Relaxed structures from a DFT study of these cases:
- a 2-atom Zn cluster on monolayer MoS2
- a single Zn adatom on monolayer MoS2
- a 3-atom Zn cluster on monolayer MoS2
- a 4-atom Zn cluster on monolayer MoS2
- a 5-atom Zn cluster on monolayer MoS2
- a 6-atom Zn cluster on monolayer MoS2

They can include metastable forms and reference structures, such as a clean host or a free molecule. Learned potentials proposed many of the starting structures, and made any amorphous part.

A slab (Mo16S32Zn), relaxed in r2SCAN+rVV10:
49
Lattice="12.6896 0 0 6.3448 10.9895 0 0 0 21.6" pbc="T T F"
S 1.587 0.915 1.999
S 4.759 0.916 1.999
S 7.93 0.916 1.999
S 11.104 0.916 1.999
S 3.173 3.663 1.998
S 6.345 3.663 1.998
S 9.517 3.664 1.999
S 12.69 3.664 1.999
S 4.759 6.411 1.998
S 7.931 6.411 1.999
S 11.103 6.415 2.003
S 14.276 6.411 1.999
S 6.346 9.157 1.999
S 9.521 9.156 2.003
S 12.686 9.156 2.003
S 15.861 9.157 1.999
Mo 0.001 0 3.554
Mo 3.174 0.001 3.555
Mo 6.344 0.001 3.555
Mo 9.517 0 3.554
Mo 1.587 2.748 3.554
Mo 4.759 2.748 3.554
Mo 7.931 2.748 3.554
Mo 11.103 2.748 3.554
Mo 3.173 5.494 3.554
Mo 6.344 5.494 3.554
Mo 9.516 5.495 3.555
Mo 12.691 5.495 3.554
Mo 4.759 8.242 3.554
Mo 7.931 8.241 3.555
Mo 11.103 8.242 3.566
Mo 14.276 8.241 3.555
S 1.586 0.917 5.11
S 4.759 0.919 5.112
S 7.932 0.917 5.111
S 11.103 0.916 5.109
S 3.173 3.664 5.11
S 6.344 3.664 5.11
S 9.517 3.663 5.111
S 12.69 3.663 5.11
S 4.759 6.41 5.11
S 7.928 6.409 5.112
S 11.103 6.405 5.115
S 14.278 6.409 5.112
S 6.344 9.158 5.111
S 9.512 9.161 5.115
S 12.695 9.161 5.115
S 15.863 9.158 5.111
Zn 11.101 8.241 7.816

A slab (Mo16S32Zn), relaxed in r2SCAN+rVV10:
49
Lattice="12.6896 0 0 6.3448 10.9895 0 0 0 21.6" pbc="T T F"
S 1.585 0.915 1.999
S 4.76 0.915 1.999
S 7.935 0.914 2.004
S 11.1 0.914 2.004
S 3.172 3.663 1.999
S 6.346 3.663 1.999
S 9.517 3.663 1.999
S 12.688 3.663 1.999
S 4.759 6.412 1.999
S 7.931 6.411 1.997
S 11.103 6.411 1.997
S 14.275 6.412 1.999
S 6.344 9.158 1.999
S 9.517 9.158 1.997
S 12.69 9.158 1.999
S 15.862 9.162 2.004
Mo 3.173 -0.001 3.554
Mo 9.517 0 3.567
Mo 1.585 2.747 3.554
Mo 4.76 2.747 3.554
Mo 7.932 2.749 3.555
Mo 11.102 2.749 3.555
Mo 3.173 5.496 3.554
Mo 6.346 5.495 3.554
Mo 9.517 5.496 3.553
Mo 12.689 5.495 3.554
Mo 4.76 8.243 3.555
Mo 7.932 8.242 3.553
Mo 11.102 8.241 3.553
Mo 14.274 8.243 3.555
Mo 6.346 10.988 3.555
Mo 12.689 10.988 3.555
S 1.587 0.916 5.11
S 4.757 0.916 5.11
S 7.926 0.919 5.116
S 11.109 0.919 5.116
S 3.172 3.663 5.109
S 6.344 3.664 5.11
S 9.517 3.667 5.113
S 12.69 3.664 5.11
S 4.759 6.41 5.11
S 7.932 6.411 5.109
S 11.103 6.411 5.11
S 14.275 6.409 5.11
S 6.348 9.156 5.113
S 9.517 9.157 5.11
S 12.686 9.156 5.112
S 15.862 9.152 5.116
Zn 9.51 0.003 7.75

A slab (Mo16S32Zn), relaxed in PBEsol:
49
Lattice="12.5632 0 0 6.2816 10.8801 0 0 0 21.3849" pbc="T T F"
S 1.568 0.905 1.96
S 4.714 0.905 1.96
S 7.859 0.903 1.97
S 10.986 0.903 1.97
S 3.141 3.627 1.96
S 6.284 3.625 1.96
S 9.422 3.624 1.961
S 12.56 3.625 1.96
S 7.852 6.346 1.957
S 10.993 6.347 1.957
S 14.134 6.35 1.96
S 4.711 6.35 1.96
S 6.279 9.068 1.961
S 9.422 9.067 1.957
S 12.565 9.068 1.961
S 15.704 9.075 1.97
Mo 3.141 -0.001 3.516
Mo 9.422 0 3.54
Mo 1.57 2.72 3.517
Mo 4.712 2.72 3.518
Mo 7.853 2.721 3.521
Mo 10.991 2.721 3.521
Mo 3.141 5.441 3.518
Mo 6.282 5.44 3.516
Mo 9.422 5.442 3.515
Mo 12.563 5.44 3.516
Mo 4.713 8.161 3.521
Mo 7.853 8.159 3.515
Mo 10.991 8.159 3.515
Mo 14.132 8.161 3.521
Mo 6.282 10.878 3.521
Mo 12.563 10.878 3.521
S 1.573 0.907 5.076
S 4.708 0.907 5.077
S 7.845 0.911 5.089
S 11 0.911 5.089
S 3.141 3.627 5.075
S 6.28 3.629 5.077
S 9.422 3.634 5.079
S 12.565 3.629 5.076
S 4.712 6.344 5.077
S 7.853 6.348 5.074
S 10.992 6.348 5.074
S 14.133 6.344 5.077
S 6.288 9.063 5.079
S 9.422 9.065 5.074
S 12.557 9.063 5.079
S 15.704 9.059 5.089
Zn 9.424 -0.001 7.579

A slab (Mo16S32Zn), relaxed in rev-vdW-DF2:
49
Lattice="12.6803 0 0 6.3402 10.9815 0 0 0 21.5842" pbc="T T F"
S 1.584 0.914 1.984
S 4.756 0.915 1.984
S 7.931 0.912 1.99
S 11.09 0.912 1.991
S 3.17 3.661 1.985
S 6.341 3.66 1.984
S 9.51 3.66 1.984
S 12.679 3.66 1.984
S 4.755 6.407 1.984
S 7.925 6.406 1.982
S 11.096 6.406 1.982
S 14.265 6.407 1.984
S 6.34 9.152 1.984
S 9.51 9.152 1.982
S 12.681 9.152 1.984
S 15.851 9.158 1.99
Mo 9.51 5.492 3.55
Mo 7.926 8.235 3.55
Mo 11.094 8.235 3.55
Mo 3.17 -0.001 3.551
Mo 9.51 0 3.568
Mo 1.584 2.745 3.552
Mo 4.756 2.745 3.552
Mo 7.927 2.747 3.552
Mo 11.094 2.747 3.552
Mo 3.17 5.492 3.552
Mo 6.341 5.491 3.551
Mo 12.68 5.491 3.551
Mo 4.757 8.237 3.552
Mo 14.264 8.237 3.552
Mo 6.341 10.98 3.552
Mo 12.68 10.98 3.552
S 1.586 0.915 5.12
S 4.754 0.915 5.12
S 7.918 0.919 5.126
S 11.102 0.919 5.126
S 3.17 3.66 5.119
S 6.34 3.662 5.12
S 9.51 3.665 5.121
S 12.681 3.661 5.12
S 4.756 6.405 5.12
S 7.926 6.407 5.118
S 11.094 6.407 5.118
S 14.265 6.405 5.12
S 6.344 9.149 5.121
S 9.51 9.15 5.118
S 12.676 9.149 5.121
S 15.85 9.143 5.126
Zn 9.507 0.001 7.859

A slab (Mo16S32Zn2), relaxed in r2SCAN+rVV10:
50
Lattice="12.6896 0 0 6.3448 10.9895 0 0 0 21.6" pbc="T T F"
S 1.588 0.916 1.992
S 4.764 0.914 1.995
S 7.927 0.918 2.006
S 11.101 0.917 1.995
S 3.174 3.662 1.994
S 6.346 3.663 2.008
S 9.513 3.666 2.006
S 12.689 3.666 1.997
S 4.762 6.41 1.995
S 7.934 6.407 1.996
S 11.099 6.412 2.01
S 14.271 6.412 2.001
S 6.346 9.158 1.992
S 9.523 9.155 1.997
S 12.686 9.162 2.01
S 15.861 9.158 1.996
Mo 0.002 -0.001 3.546
Mo 3.173 0 3.547
Mo 1.586 2.747 3.549
Mo 3.173 5.494 3.549
Mo 4.76 8.243 3.549
Mo 7.931 8.241 3.546
Mo 6.341 0.006 3.567
Mo 4.752 2.737 3.55
Mo 7.934 2.745 3.569
Mo 11.108 2.748 3.55
Mo 6.349 5.505 3.552
Mo 9.51 5.495 3.567
Mo 12.689 5.493 3.559
Mo 11.1 8.243 3.564
Mo 14.278 8.243 3.556
Mo 15.863 10.984 3.55
S 1.586 0.915 5.104
S 4.755 0.92 5.12
S 7.936 0.909 5.121
S 11.109 0.911 5.105
S 3.168 3.664 5.106
S 6.337 3.667 5.117
S 9.525 3.661 5.122
S 12.695 3.659 5.11
S 4.755 6.415 5.107
S 7.926 6.413 5.12
S 11.103 6.41 5.119
S 14.279 6.41 5.11
S 6.346 9.159 5.103
S 9.509 9.162 5.11
S 12.692 9.158 5.118
S 15.867 9.154 5.11
Zn 6.573 1.989 7.559
Zn 7.868 4.336 7.559

A slab (Mo16S32Zn2), relaxed in r2SCAN+rVV10:
50
Lattice="12.6896 0 0 6.3448 10.9895 0 0 0 21.6" pbc="T T F"
S 1.588 0.917 2.001
S 4.759 0.916 1.998
S 7.93 0.914 1.999
S 11.103 0.916 2.001
S 3.17 3.66 1.997
S 6.344 3.661 1.999
S 9.52 3.666 2.001
S 12.691 3.661 2.002
S 4.757 6.417 1.995
S 7.935 6.414 1.997
S 11.101 6.409 2.001
S 14.274 6.412 1.997
S 6.346 9.155 2.003
S 9.512 9.159 2.003
S 12.69 9.161 2
S 15.865 9.158 2.001
Mo 3.175 5.493 3.543
Mo 6.343 5.501 3.546
Mo -0.001 0 3.554
Mo 3.172 0.002 3.556
Mo 6.344 0.002 3.556
Mo 9.517 0 3.556
Mo 1.586 2.745 3.559
Mo 4.752 2.745 3.552
Mo 7.936 2.744 3.553
Mo 11.104 2.746 3.557
Mo 9.514 5.494 3.557
Mo 12.689 5.494 3.555
Mo 4.76 8.243 3.559
Mo 7.928 8.24 3.56
Mo 11.102 8.242 3.554
Mo 14.276 8.244 3.555
S 1.584 0.914 5.114
S 4.758 0.922 5.115
S 7.933 0.915 5.113
S 11.105 0.914 5.111
S 3.175 3.665 5.116
S 6.352 3.662 5.111
S 9.519 3.661 5.113
S 12.689 3.665 5.112
S 4.761 6.406 5.113
S 7.922 6.404 5.115
S 11.104 6.412 5.11
S 14.28 6.409 5.104
S 6.343 9.163 5.115
S 9.52 9.159 5.112
S 12.688 9.157 5.111
S 15.86 9.159 5.112
Zn 4.767 3.036 7.622
Zn 6.082 5.365 7.623

A slab (Mo16S32Zn2), relaxed in r2SCAN+rVV10:
50
Lattice="12.6896 0 0 6.3448 10.9895 0 0 0 21.6" pbc="T T F"
S 1.585 0.917 2
S 4.763 0.916 1.999
S 7.928 0.914 2.008
S 11.102 0.916 2.004
S 3.172 3.663 2.001
S 6.346 3.663 2.001
S 9.517 3.662 2.004
S 12.689 3.663 2.003
S 4.759 6.411 1.998
S 7.93 6.402 1.989
S 11.104 6.409 2
S 14.275 6.41 2.001
S 6.338 9.162 1.989
S 9.521 9.16 1.995
S 12.691 9.162 1.999
S 15.862 9.159 2.001
Mo 7.921 8.236 3.532
Mo 3.175 0.007 3.553
Mo 4.759 2.747 3.553
Mo 7.929 2.748 3.559
Mo 11.104 2.748 3.559
Mo 14.275 2.749 3.558
Mo 3.172 5.495 3.554
Mo 6.344 5.496 3.553
Mo 9.516 5.498 3.553
Mo 12.69 5.494 3.558
Mo 4.76 8.241 3.553
Mo 11.111 8.241 3.553
Mo 14.276 8.243 3.553
Mo 6.347 10.987 3.553
Mo 12.685 10.987 3.565
Mo 15.861 10.988 3.56
S 1.586 0.916 5.115
S 4.755 0.916 5.119
S 7.932 0.916 5.117
S 11.106 0.913 5.112
S 3.173 3.665 5.112
S 6.344 3.666 5.112
S 9.516 3.666 5.112
S 12.69 3.664 5.114
S 4.759 6.411 5.11
S 7.931 6.423 5.109
S 11.103 6.41 5.115
S 14.278 6.41 5.111
S 6.356 9.152 5.109
S 9.515 9.156 5.098
S 12.688 9.155 5.119
S 15.864 9.155 5.112
Zn 8.342 8.479 7.718
Zn 10.682 9.831 7.696

A slab (Mo16S32Zn2), relaxed in r2SCAN+rVV10:
50
Lattice="12.6896 0 0 6.3448 10.9895 0 0 0 21.6" pbc="T T F"
S 1.588 0.915 1.999
S 4.76 0.917 1.997
S 7.93 0.918 1.997
S 11.103 0.916 1.995
S 3.175 3.665 2.002
S 6.344 3.663 2.001
S 9.514 3.663 1.999
S 12.691 3.666 1.999
S 4.758 6.41 2.001
S 7.93 6.41 1.999
S 11.104 6.41 2
S 14.277 6.411 1.997
S 6.343 9.156 2
S 9.517 9.158 2
S 12.69 9.159 2.002
S 15.864 9.156 1.997
Mo 15.858 10.987 3.543
Mo 0.001 -0.001 3.553
Mo 3.175 -0.001 3.554
Mo 6.347 0.007 3.553
Mo 1.587 2.748 3.555
Mo 4.761 2.747 3.557
Mo 7.929 2.748 3.557
Mo 11.103 2.749 3.553
Mo 3.173 5.497 3.557
Mo 6.346 5.495 3.555
Mo 9.516 5.494 3.555
Mo 12.691 5.497 3.554
Mo 4.758 8.24 3.557
Mo 7.93 8.241 3.555
Mo 11.098 8.239 3.555
Mo 14.283 8.24 3.553
S 1.586 0.916 5.11
S 4.763 0.913 5.115
S 7.93 0.915 5.118
S 11.101 0.915 5.102
S 3.172 3.663 5.112
S 6.346 3.666 5.115
S 9.519 3.663 5.111
S 12.69 3.663 5.11
S 4.762 6.41 5.115
S 7.931 6.41 5.111
S 11.101 6.407 5.112
S 14.276 6.417 5.116
S 6.345 9.159 5.111
S 9.513 9.157 5.113
S 12.684 9.154 5.118
S 15.86 9.157 5.118
Zn 14.325 8.589 7.631
Zn 12.951 10.906 7.615

A slab (Mo16S32Zn2), relaxed in r2SCAN+rVV10:
50
Lattice="12.6896 0 0 6.3448 10.9895 0 0 0 21.6" pbc="T T F"
S 1.582 0.911 1.994
S 4.756 0.916 1.992
S 7.932 0.916 1.993
S 11.108 0.919 2.006
S 3.174 3.664 1.994
S 6.344 3.666 1.996
S 9.522 3.666 2.007
S 12.686 3.661 2.005
S 4.762 6.412 2.002
S 7.936 6.41 2.009
S 11.097 6.408 1.995
S 14.277 6.411 1.994
S 6.346 9.162 2.009
S 9.514 9.156 1.998
S 12.688 9.156 1.992
S 15.864 9.156 1.996
Mo 3.171 0 3.549
Mo 6.343 -0.001 3.546
Mo 1.593 2.739 3.546
Mo 7.926 2.748 3.548
Mo 12.685 5.504 3.548
Mo 11.103 8.242 3.548
Mo 15.86 10.985 3.549
Mo 0.003 0.006 3.567
Mo 4.758 2.747 3.55
Mo 11.101 2.746 3.571
Mo 3.171 5.494 3.552
Mo 6.346 5.493 3.559
Mo 9.524 5.495 3.568
Mo 7.934 8.244 3.561
Mo 14.275 8.242 3.55
Mo 17.447 8.244 3.558
S 1.59 0.924 5.118
S 4.76 0.915 5.105
S 7.925 0.913 5.104
S 11.097 0.909 5.121
S 3.174 3.661 5.107
S 6.341 3.659 5.11
S 9.508 3.66 5.122
S 12.701 3.669 5.115
S 4.756 6.409 5.111
S 7.931 6.411 5.12
S 11.112 6.411 5.119
S 14.275 6.413 5.107
S 6.346 9.157 5.119
S 9.523 9.161 5.111
S 12.689 9.16 5.104
S 15.857 9.157 5.11
Zn 11.135 4.341 7.521
Zn 12.456 2.018 7.579

A slab (Mo16S32Zn2), relaxed in PBEsol:
50
Lattice="12.5632 0 0 6.2816 10.8801 0 0 0 21.3849" pbc="T T F"
S 1.574 0.907 1.961
S 4.713 0.908 1.961
S 7.851 0.909 1.96
S 10.993 0.907 1.957
S 3.144 3.629 1.967
S 6.28 3.624 1.964
S 9.419 3.625 1.96
S 12.565 3.629 1.961
S 4.708 6.346 1.963
S 7.851 6.346 1.957
S 10.994 6.345 1.959
S 14.136 6.348 1.962
S 6.279 9.064 1.959
S 9.422 9.069 1.959
S 12.565 9.068 1.964
S 15.706 9.064 1.96
Mo 3.144 -0.001 3.519
Mo 6.283 0.006 3.519
Mo 1.571 2.721 3.521
Mo 4.714 2.719 3.525
Mo 7.85 2.721 3.523
Mo 10.992 2.722 3.517
Mo 6.283 5.441 3.518
Mo 9.42 5.439 3.517
Mo 12.564 5.443 3.52
Mo 15.704 5.443 3.525
Mo 4.712 8.158 3.522
Mo 7.851 8.159 3.516
Mo 10.986 8.156 3.516
Mo 14.14 8.159 3.52
Mo 6.283 10.879 3.516
Mo 15.701 10.878 3.51
S 1.57 0.906 5.077
S 4.718 0.902 5.087
S 7.851 0.906 5.086
S 10.993 0.906 5.07
S 3.14 3.626 5.081
S 6.283 3.632 5.083
S 9.425 3.628 5.077
S 12.563 3.627 5.077
S 4.717 6.346 5.083
S 7.852 6.347 5.076
S 10.988 6.344 5.078
S 14.133 6.355 5.087
S 6.284 9.068 5.076
S 9.417 9.064 5.077
S 12.553 9.061 5.082
S 15.703 9.066 5.085
Zn 14.151 8.448 7.479
Zn 12.801 10.765 7.468

A slab (Mo16S32Zn2), relaxed in rev-vdW-DF2:
50
Lattice="12.6803 0 0 6.3402 10.9815 0 0 0 21.5842" pbc="T T F"
S 1.586 0.915 1.985
S 4.757 0.915 1.984
S 7.923 0.917 1.983
S 11.096 0.916 1.982
S 3.171 3.661 1.986
S 6.34 3.66 1.985
S 9.509 3.661 1.985
S 12.681 3.662 1.985
S 4.755 6.406 1.985
S 7.925 6.406 1.985
S 11.095 6.406 1.985
S 14.266 6.408 1.984
S 6.34 9.15 1.985
S 15.851 9.149 1.983
S 9.51 9.151 1.985
S 12.682 9.152 1.988
Mo 15.848 10.98 3.543
Mo 0 -0.001 3.551
Mo 3.171 -0.001 3.551
Mo 6.341 0.005 3.554
Mo 1.586 2.746 3.553
Mo 4.757 2.745 3.553
Mo 7.924 2.746 3.553
Mo 11.095 2.746 3.551
Mo 3.171 5.492 3.553
Mo 6.341 5.491 3.552
Mo 9.509 5.49 3.553
Mo 12.68 5.492 3.551
Mo 4.755 8.235 3.553
Mo 7.924 8.236 3.553
Mo 11.092 8.234 3.553
Mo 14.27 8.235 3.554
S 1.585 0.915 5.12
S 4.756 0.915 5.123
S 7.927 0.915 5.123
S 11.093 0.914 5.115
S 3.17 3.66 5.121
S 6.341 3.663 5.123
S 9.511 3.66 5.121
S 12.681 3.661 5.12
S 4.757 6.405 5.123
S 7.924 6.405 5.121
S 11.094 6.404 5.123
S 14.266 6.407 5.122
S 12.677 9.149 5.125
S 6.34 9.152 5.121
S 9.508 9.151 5.122
S 15.851 9.152 5.123
Zn 14.308 8.445 7.833
Zn 12.884 10.916 7.827

A slab (Mo16S32Zn3), relaxed in r2SCAN+rVV10:
51
Lattice="12.6896 0 0 6.3448 10.9895 0 0 0 21.6" pbc="T T F"
S 1.584 0.92 1.995
S 4.758 0.916 2.004
S 7.933 0.919 1.995
S 11.104 0.919 1.998
S 3.168 3.663 1.995
S 6.349 3.663 1.995
S 9.516 3.663 2.008
S 12.691 3.662 2.009
S 4.759 6.409 1.994
S 7.934 6.409 1.998
S 11.104 6.412 2.009
S 14.273 6.409 1.998
S 6.346 9.159 1.994
S 9.519 9.154 1.995
S 12.687 9.154 1.995
S 15.861 9.159 1.994
Mo 4.758 2.76 3.549
Mo 4.759 8.242 3.548
Mo 12.7 10.983 3.549
Mo 9.518 0.001 3.55
Mo 12.688 0.001 3.55
Mo 1.592 2.744 3.562
Mo 7.926 2.744 3.561
Mo 11.103 2.745 3.562
Mo 6.346 5.495 3.55
Mo 9.515 5.496 3.561
Mo 12.692 5.496 3.562
Mo 15.861 5.495 3.55
Mo 7.931 8.241 3.55
Mo 11.103 8.248 3.562
Mo 14.276 8.241 3.55
Mo 9.506 10.983 3.55
S 1.59 0.91 5.115
S 4.759 0.916 5.118
S 7.928 0.91 5.114
S 11.103 0.911 5.112
S 3.179 3.663 5.115
S 6.338 3.663 5.114
S 9.515 3.662 5.118
S 12.692 3.662 5.118
S 4.758 6.414 5.106
S 7.927 6.413 5.112
S 11.104 6.413 5.118
S 14.28 6.413 5.112
S 6.342 9.156 5.106
S 9.514 9.164 5.115
S 12.693 9.164 5.115
S 15.865 9.156 5.106
Zn 3.441 1.667 7.552
Zn 6.066 1.671 7.574
Zn 11.097 10.388 7.551

A slab (Mo16S32Zn3), relaxed in r2SCAN+rVV10:
51
Lattice="12.6896 0 0 6.3448 10.9895 0 0 0 21.6" pbc="T T F"
S 1.59 0.918 1.995
S 4.758 0.916 2.001
S 7.927 0.919 1.995
S 11.104 0.917 1.999
S 3.171 3.663 2.005
S 6.346 3.663 2.004
S 9.514 3.665 1.995
S 12.693 3.665 1.996
S 4.758 6.412 2.005
S 7.932 6.41 2
S 11.103 6.409 1.999
S 14.276 6.41 2.002
S 6.345 9.153 1.993
S 9.516 9.158 1.998
S 12.691 9.158 1.999
S 15.862 9.154 1.995
Mo 11.104 2.758 3.547
Mo 6.355 10.984 3.545
Mo 15.853 10.984 3.546
Mo 4.759 2.746 3.558
Mo 7.936 2.745 3.556
Mo 14.27 2.744 3.556
Mo 6.346 5.496 3.559
Mo 9.518 5.495 3.556
Mo 12.689 5.495 3.556
Mo 15.861 5.496 3.559
Mo 7.932 8.242 3.553
Mo 11.104 8.242 3.552
Mo 14.275 8.243 3.555
Mo 17.449 8.248 3.556
Mo 9.517 10.988 3.554
Mo 12.69 10.988 3.554
S 1.581 0.907 5.114
S 4.758 0.914 5.112
S 7.935 0.908 5.113
S 11.104 0.915 5.12
S 3.17 3.662 5.113
S 6.346 3.662 5.113
S 9.525 3.663 5.114
S 12.681 3.662 5.115
S 4.759 6.414 5.113
S 7.933 6.412 5.112
S 11.104 6.414 5.113
S 14.275 6.412 5.113
S 6.349 9.166 5.114
S 9.52 9.156 5.111
S 12.687 9.156 5.112
S 15.858 9.166 5.115
Zn 12.359 0.094 7.635
Zn 9.73 0.194 7.62
Zn 11.132 2.429 7.621

A slab (Mo16S32Zn3), relaxed in r2SCAN+rVV10:
51
Lattice="12.6896 0 0 6.3448 10.9895 0 0 0 21.6" pbc="T T F"
S 1.586 0.918 1.987
S 4.759 0.917 1.989
S 7.939 0.92 2.007
S 11.094 0.919 2.007
S 3.173 3.663 2.001
S 6.351 3.66 2.006
S 9.516 3.654 2.007
S 12.684 3.66 2.005
S 4.759 6.411 2.002
S 7.929 6.41 1.99
S 11.105 6.409 1.987
S 14.276 6.411 2
S 6.344 9.157 1.99
S 9.516 9.157 1.988
S 12.691 9.157 1.989
S 15.862 9.165 2.007
Mo 3.172 0 3.543
Mo 9.518 5.502 3.536
Mo 7.931 8.242 3.546
Mo 11.103 8.242 3.543
Mo 6.351 10.987 3.537
Mo 12.684 10.986 3.537
Mo 9.516 0.005 3.576
Mo 1.586 2.743 3.555
Mo 4.759 2.742 3.555
Mo 7.935 2.744 3.575
Mo 11.101 2.745 3.574
Mo 3.172 5.495 3.557
Mo 6.349 5.497 3.556
Mo 12.685 5.497 3.554
Mo 4.763 8.245 3.556
Mo 14.271 8.245 3.555
S 1.59 0.909 5.106
S 4.754 0.908 5.106
S 7.935 0.918 5.144
S 11.101 0.917 5.14
S 3.173 3.659 5.11
S 6.336 3.667 5.119
S 9.517 3.661 5.138
S 12.698 3.668 5.118
S 4.761 6.412 5.11
S 7.937 6.416 5.106
S 11.099 6.417 5.106
S 14.272 6.412 5.11
S 15.861 9.148 5.119
S 6.352 9.161 5.107
S 9.519 9.159 5.097
S 12.681 9.158 5.106
Zn 9.529 1.832 7.051
Zn 9.742 2.168 9.543
Zn 9.92 3.152 12.014

A slab (Mo16S32Zn3), relaxed in PBEsol:
51
Lattice="12.5632 0 0 6.2816 10.8801 0 0 0 21.3849" pbc="T T F"
S 1.567 0.912 1.956
S 4.711 0.907 1.963
S 7.856 0.912 1.956
S 10.993 0.909 1.961
S 3.134 3.627 1.956
S 6.288 3.627 1.956
S 9.42 3.626 1.97
S 12.566 3.626 1.971
S 4.711 6.343 1.957
S 7.854 6.345 1.961
S 10.993 6.349 1.971
S 14.132 6.346 1.962
S 6.285 9.068 1.957
S 9.426 9.061 1.956
S 12.56 9.061 1.956
S 15.7 9.068 1.957
Mo 0 0.001 3.516
Mo 9.423 0.001 3.516
Mo 1.576 2.717 3.528
Mo 4.711 2.732 3.511
Mo 7.846 2.717 3.527
Mo 10.993 2.717 3.525
Mo 3.14 5.439 3.517
Mo 6.283 5.44 3.516
Mo 9.42 5.441 3.525
Mo 12.566 5.441 3.526
Mo 4.711 8.16 3.511
Mo 7.853 8.159 3.516
Mo 10.993 8.167 3.528
Mo 14.132 8.159 3.517
Mo 9.412 10.874 3.511
Mo 12.574 10.874 3.511
S 1.578 0.9 5.083
S 4.711 0.907 5.079
S 7.845 0.901 5.083
S 10.993 0.902 5.079
S 3.15 3.623 5.084
S 6.273 3.623 5.083
S 9.421 3.626 5.084
S 12.565 3.626 5.084
S 7.848 6.349 5.079
S 10.993 6.348 5.085
S 14.137 6.349 5.08
S 4.711 6.352 5.073
S 6.278 9.064 5.073
S 9.421 9.076 5.083
S 12.564 9.077 5.084
S 15.708 9.065 5.073
Zn 3.403 1.654 7.468
Zn 6.01 1.657 7.483
Zn 10.987 10.28 7.467

A slab (Mo16S32Zn3), relaxed in rev-vdW-DF2:
51
Lattice="12.6803 0 0 6.3402 10.9815 0 0 0 21.5842" pbc="T T F"
S 1.586 0.919 1.983
S 4.755 0.915 1.992
S 7.925 0.919 1.983
S 11.095 0.919 1.982
S 3.167 3.658 1.983
S 6.343 3.658 1.983
S 9.509 3.659 1.993
S 12.682 3.66 1.993
S 4.755 6.405 1.979
S 7.929 6.404 1.982
S 11.095 6.408 1.993
S 14.262 6.404 1.983
S 6.341 9.152 1.978
S 9.514 9.15 1.983
S 12.677 9.15 1.983
S 15.849 9.152 1.979
Mo -0.001 0 3.546
Mo 9.511 0 3.547
Mo 3.17 5.492 3.547
Mo 6.341 5.492 3.547
Mo 4.755 8.236 3.545
Mo 7.925 8.235 3.547
Mo 14.266 8.235 3.547
Mo 1.589 2.743 3.56
Mo 7.921 2.743 3.56
Mo 11.095 2.744 3.558
Mo 4.755 2.753 3.553
Mo 9.509 5.492 3.558
Mo 12.682 5.492 3.558
Mo 11.095 8.24 3.56
Mo 9.503 10.978 3.553
Mo 12.687 10.978 3.553
S 1.584 0.909 5.122
S 4.755 0.915 5.128
S 7.927 0.909 5.122
S 11.095 0.91 5.12
S 3.175 3.665 5.122
S 6.336 3.665 5.122
S 9.509 3.66 5.127
S 12.681 3.66 5.127
S 4.755 6.409 5.115
S 7.921 6.409 5.12
S 11.095 6.407 5.127
S 14.27 6.408 5.12
S 15.853 9.15 5.115
S 6.338 9.15 5.115
S 9.504 9.153 5.122
S 12.687 9.153 5.122
Zn 3.376 1.712 7.775
Zn 6.137 1.713 7.775
Zn 11.096 10.304 7.775

A slab (Mo16S32Zn3), relaxed in PBEsol:
51
Lattice="12.5632 0 0 6.2816 10.8801 0 0 0 21.3849" pbc="T T F"
S 1.569 0.908 1.95
S 4.712 0.909 1.95
S 7.85 6.343 1.947
S 10.994 6.345 1.949
S 6.277 9.068 1.948
S 9.425 9.068 1.945
S 12.566 9.067 1.95
S 7.866 0.914 1.974
S 10.979 0.914 1.975
S 3.141 3.626 1.962
S 6.293 3.619 1.971
S 9.423 3.611 1.975
S 12.551 3.62 1.971
S 4.711 6.347 1.961
S 14.133 6.347 1.962
S 15.703 9.08 1.971
Mo 3.141 0 3.506
Mo 9.421 0.005 3.55
Mo 1.57 2.715 3.518
Mo 4.712 2.715 3.519
Mo 7.856 2.716 3.549
Mo 10.989 2.717 3.55
Mo 3.141 5.44 3.52
Mo 6.286 5.442 3.518
Mo 9.422 5.447 3.5
Mo 12.559 5.442 3.519
Mo 4.715 8.163 3.518
Mo 7.852 8.16 3.501
Mo 10.993 8.16 3.506
Mo 14.129 8.163 3.519
Mo 6.287 10.876 3.501
Mo 12.559 10.878 3.5
S 1.575 0.898 5.071
S 4.708 0.898 5.071
S 7.851 0.906 5.115
S 10.995 0.905 5.113
S 3.14 3.623 5.075
S 6.268 3.635 5.087
S 9.421 3.631 5.11
S 12.578 3.635 5.087
S 4.715 6.349 5.075
S 14.131 6.348 5.075
S 7.856 6.357 5.07
S 10.987 6.355 5.071
S 6.293 9.065 5.07
S 9.42 9.065 5.06
S 12.554 9.068 5.071
S 15.705 9.051 5.087
Zn 9.434 1.817 7.011
Zn 9.627 2.147 9.496
Zn 9.812 3.089 11.977

A slab (Mo16S32Zn3), relaxed in rev-vdW-DF2:
51
Lattice="12.6803 0 0 6.3402 10.9815 0 0 0 21.5842" pbc="T T F"
S 1.588 0.914 1.976
S 4.753 0.916 1.977
S 7.933 0.914 1.98
S 11.091 0.921 1.991
S 3.171 3.663 1.979
S 6.341 3.663 1.98
S 9.516 3.66 1.99
S 12.673 3.665 1.994
S 4.754 6.407 1.988
S 7.925 6.403 1.986
S 11.101 6.403 1.986
S 14.258 6.402 1.995
S 6.337 9.149 1.983
S 12.683 9.147 1.979
S 9.513 9.152 1.978
S 15.85 9.154 1.991
Mo 0.003 0 3.546
Mo 3.171 0 3.547
Mo 6.342 0.001 3.542
Mo 1.59 2.743 3.54
Mo 4.756 2.746 3.546
Mo 7.921 2.743 3.544
Mo 7.927 8.237 3.548
Mo 11.096 8.24 3.543
Mo 9.509 0.002 3.56
Mo 11.095 2.746 3.571
Mo 3.169 5.488 3.555
Mo 6.34 5.489 3.554
Mo 9.514 5.494 3.555
Mo 12.674 5.489 3.571
Mo 4.755 8.236 3.556
Mo 14.263 8.237 3.555
S 1.588 0.915 5.115
S 4.76 0.915 5.111
S 7.915 0.916 5.12
S 11.103 0.906 5.124
S 3.172 3.655 5.117
S 6.338 3.657 5.118
S 9.498 3.666 5.126
S 12.689 3.654 5.135
S 4.754 6.404 5.122
S 7.925 6.41 5.123
S 11.088 6.41 5.13
S 14.268 6.408 5.131
S 15.848 9.149 5.125
S 6.345 9.153 5.119
S 9.51 9.153 5.116
S 12.678 9.159 5.118
Zn 11.214 4.557 7.587
Zn 10.177 1.975 8.029
Zn 11.129 4.036 10.339
